First-principles data

| Crystal | Symmetry | System | Method | Remark | Result |
|---|---|---|---|---|---|
| baddeleyite (zirconium dioxide) | - | Ir<sub>Zr</sub>, charge +3, spin 2, about C1 symmetry, nucleus: O with 1 Ir at 1.88 Å and 2 Zr at 2.26 to 2.48 Å, 1.88 Å from the atom with the most spin | PBEsol on HSE06 geometries | not a gapped ground state in this method | isotropic ¹⁷O hyperfine coupling a -4.26 MHz; axial ¹⁷O hyperfine coupling b (A∥ = a + 2b) 7.87 MHz; quadrupole coupling eQVzz/h of ¹⁷O -4.28 MHz; net spin on the atom (in its Voronoi cell) 0.409 electrons |
| HZO (HfZrO<sub>4</sub>) | Pc, no. 7 | Ta<sub>Hf</sub>–Y<sub>Zr</sub> complex, polar orthorhombic phase, Hf and Zr in alternate (001) planes, charge +1, spin 1/2, about C1 symmetry, nucleus: O with 2 Hf at 2.11 to 2.16 Å, 1 Y at 2.38 Å and 1 O at 2.39 Å, with the most spin | PBEsol on HSE06 geometries | a lower, rearranged state exists | isotropic ¹⁷O hyperfine coupling a -25.2 MHz; axial ¹⁷O hyperfine coupling b (A∥ = a + 2b) -71.2 MHz; quadrupole coupling eQVzz/h of ¹⁷O -7.11 MHz; net spin on the atom (in its Voronoi cell) 0.470 electrons |
| hexagonal lanthana | P-3m1, no. 164 | Sc<sub>La</sub>, charge +1, spin 1/2, about Cs symmetry, nucleus: O with 4 La at 2.38 to 2.46 Å, 3.0 Å from the atom with the most spin, mean of 2 alike | HSE06 hybrid DFT | - | isotropic ¹⁷O hyperfine coupling a -2.32 MHz; axial ¹⁷O hyperfine coupling b (A∥ = a + 2b) -3.69 MHz; quadrupole coupling eQVzz/h of ¹⁷O -0.70 MHz; field-gradient asymmetry η 0.27; net spin on the atom (in its Voronoi cell) 0.019 electrons; net p spin on the atom (in its PAW sphere) 0.018 electrons |
| o-hafnia | Pca2<sub>1</sub>, no. 29 | Sc<sub>Hf</sub>–Ta<sub>Hf</sub> complex, charge +1, spin 1/2, about C1 symmetry, nucleus: O with 2 Hf at 2.02 to 2.12 Å and 1 Sc at 2.14 Å, 2.67 Å from the atom with the most spin | DD-PBE0 on HSE06 geometries | the electron may be partly the host's own | isotropic ¹⁷O hyperfine coupling a -6.28 MHz; axial ¹⁷O hyperfine coupling b (A∥ = a + 2b) -8.34 MHz; net spin on the atom (in its Voronoi cell) 0.047 electrons |
| alpha-aluminum oxide | - | substitutional vanadium on the Al site, charge 0, spin 1, about C3 symmetry, nucleus: O with 3 Al at 1.84 to 1.97 Å and 1 V at 1.95 Å, 1.95 Å from the atom with the most spin, mean of 3 alike | DD-PBE0 on HSE06 geometries | - | isotropic ¹⁷O hyperfine coupling a 3.24 MHz; axial ¹⁷O hyperfine coupling b (A∥ = a + 2b) -1.23 MHz; quadrupole coupling eQVzz/h of ¹⁷O 2.04 MHz; net spin on the atom (in its Voronoi cell) 0.030 electrons |
| aluminum nitride (AlN) | - | Ga<sub>Al</sub>–O<sub>N</sub> complex, charge 0, spin 1/2, about Cs symmetry, nucleus: O with 3 Al at 1.81 to 1.83 Å, part of the defect, 2.51 Å from the atom with the most spin | r2SCAN on HSE06 geometries | this charge is never the stable one; in a test radical the isotropic part was over 25% off the all-electron value | isotropic ¹⁷O hyperfine coupling a -193 MHz; axial ¹⁷O hyperfine coupling b (A∥ = a + 2b) -19.0 MHz |
| rutile titania | P4<sub>2</sub>/mnm, no. 136 | H<sub>i</sub>–H<sub>i</sub> complex, charge 0, spin 1, about C1 symmetry, nucleus: O with 3 Ti at 1.87 to 2.03 Å, 7.12 Å from the atom with the most spin | DD-PBE0 on HSE06 geometries | - | isotropic ¹⁷O hyperfine coupling a 2.67 MHz; axial ¹⁷O hyperfine coupling b (A∥ = a + 2b) -1.27 MHz; net spin on the atom (in its Voronoi cell) 0.013 electrons |
| alpha-quartz silicon dioxide | P3<sub>2</sub>21, no. 154 | Hf<sub>Si</sub>–N<sub>O</sub> complex, charge +2, spin 1/2, about C1 symmetry, nucleus: O with 1 N at 1.32 Å and 1 Si at 1.74 Å, 1.32 Å from the atom with the most spin | r2SCAN on HSE06 geometries | in a test radical the isotropic part was over 25% off the all-electron value | isotropic ¹⁷O hyperfine coupling a -47.3 MHz; axial ¹⁷O hyperfine coupling b (A∥ = a + 2b) -51.6 MHz |